Calculated properties

| compound | system | functional | remark | ¹⁷O quadrupolar coupling constant C_Q [MHz] | EFG asymmetry parameter η |
|---|---|---|---|---|---|
| melt-quenched amorphous InGaZnO4 (quench rate 3 K/ps) | O atom (neighbours Ga at 1.88 Å (which has 4 O), In at 2.19 Å (7 O), In at 2.19 Å (6 O); 3.26 Å from the defect) at an O vacancy holding one H (charge +1; as H on metal; the missing O was bonded to 2 Ga and 1 Zn; nearest metals Ga at 1.7 Å, Zn at 1.8 Å, Ga at 2.1 Å, Zn at 3.6 Å and In at 3.6 Å) | LAK on r2SCAN geometries | such values missed their lab check; a learned potential made the glass; includes a lasting rearrangement of the glass | 1.79 | 0.51 |